Calculated properties

amorphous As₂₈Sb₆Te₅₂Se₁₄; r2SCAN+rVV10 (remark: a learned potential made the glass; this method failed its lab check; its conductivities tend to be low); κAF at 100 K 0.128 W/(m K); κAF at 150 K 0.132 W/(m K); κAF at 200 K 0.134 W/(m K); κAF at 250 K 0.134 W/(m K); κAF at 400 K 0.135 W/(m K); κAF at 500 K 0.136 W/(m K)
amorphous Ge₂₆Se₅₂S₂₂; r2SCAN+rVV10 (remark: a learned potential made the glass; this method failed its lab check; its conductivities tend to be low); κAF at 100 K 0.123 W/(m K); κAF at 150 K 0.132 W/(m K); κAF at 200 K 0.136 W/(m K); κAF at 250 K 0.138 W/(m K); κAF at 400 K 0.141 W/(m K); κAF at 500 K 0.141 W/(m K)
amorphous 58.6HfO₂·14.9Al₂O₃·26.4TiO₂; r2SCAN+rVV10 (remark: a learned potential made the glass; this method failed its lab check; its conductivities tend to be low); κAF at 100 K 0.381 W/(m K); κAF at 150 K 0.555 W/(m K); κAF at 200 K 0.692 W/(m K); κAF at 250 K 0.795 W/(m K); κAF at 400 K 0.970 W/(m K); κAF at 500 K 1.03 W/(m K)
amorphous As26In12Te62; r2SCAN+rVV10 (remark: a learned potential made the glass; this method failed its lab check; its conductivities tend to be low); κAF at 100 K 0.128 W/(m K); κAF at 150 K 0.132 W/(m K); κAF at 200 K 0.134 W/(m K); κAF at 250 K 0.135 W/(m K); κAF at 400 K 0.136 W/(m K); κAF at 500 K 0.136 W/(m K)